DFT results

Compound & Space group & System & Method & WF [eV] \\
\hline
β-platinum dioxide & - & (100) surface, d_slab = 8.9 Å & mTASK & 6.51 \\
AuMgSr2 & P4/mmm & (110) surface, d_slab = 10.8 Å & r2SCAN+SOC & 2.56 \\
Ag2Pd5 & C2/c & (001) surface, d_slab = 7.1 Å & r2SCAN+SOC & 4.67 \\
MoTaSe4 & Pmma & 2D form, layer count 4 & r2SCAN+rVV10+SOC & 5.64 \\
HfCoAl2 & - & (001) film, about 13 Å thick (on the ordered crystal's own axes), with In for the outermost Al & PBEsol & 3.93 \\
Pd2Se3 & R-3c & (0001) surface, 10.9 Å film & OFR2 & 5.16 \\
PtNi3 & R-3m & (11-20) surface, 7.8 Å film & PBEsol & 4.89 \\
Zn2Au2Ti & Cmcm & (001) surface, d_slab = 8.6 Å & HSE06 & 4.43 \\